DFT results

Q: What does r2SCAN with HSE06 band edges give for a F atom occupying an O lattice site (FO) in Sn₃Ba₄O₁₀ (I4/mmm) (Wyck. 4e, frac. coords [0, 0, 0.21])?
A: The (+/0) thermodynamic transition level above the valence band edge is 3.11 eV and the (+/0) thermodynamic transition level below the conduction band edge is 0.01 eV.

Q: What does hybrid DFT (HSE06) give for a native O interstitial (Oᵢ) in TaCsB₂O₆ (Pmn2₁)?
A: The (2+/+) thermodynamic transition level above the valence band edge is 0.46 eV, the (2+/+) thermodynamic transition level below the conduction band edge is 4.48 eV, the (+/0) thermodynamic transition level above the valence band edge is 1.47 eV, the (+/0) thermodynamic transition level below the conduction band edge is 3.46 eV, the (0/2-) thermodynamic transition level above the valence band edge is 2.17 eV and the (0/2-) thermodynamic transition level below the conduction band edge is 2.77 eV.